DFT results

DD-RSH-CAM predicts that Cd2BiSbO6 (R3) has a calculated band gap of 3.64 eV.
HISS+SOC gives the (010) surface of BaNiGe (Pnma) (4.2 Å film) a calculated band gap of 0.64 eV.
HSE12s gives WSnS3Se (Imm2) a calculated band gap of 0.00 eV.
SOGGA predicts that a sheet of CuC3NH4I (P-1) (1 layer) has a calculated band gap of 0.87 eV.
PBE0@PBE predicts that CsKSiF6 (F-43m) has a calculated band gap of 10.19 eV.
HSE06 gives the (100) facet of BaAl2S4 (P4/nbm) (d_slab = 11.5 Å) a calculated band gap of 4.48 eV. In experiments on bulk BaAl2S4 (cubic, Pa-3), the band gap is 4.1 eV.
HSE06 predicts that AlB2-type TbB2 has a calculated band gap of 0.00 eV.
LDA predicts that the (11-20) surface of LaYSeS (R3m) (16.1 Å film) has a calculated band gap of 0.00 eV.
HSEsol predicts that the (110) surface of BaSr3Zn2 (C2/m) (4.3 Å film) has a calculated band gap of 0.00 eV.
PBEsol gives Mg2PtSn (P4/mmm) a calculated band gap of 0.00 eV.
HISS gives the (110) facet of zinc-blende ZnPo (d_slab = 11.1 Å) a calculated band gap of 1.64 eV.
WC gives CaPt2Au4 (I4/mmm) a calculated band gap of 0.00 eV.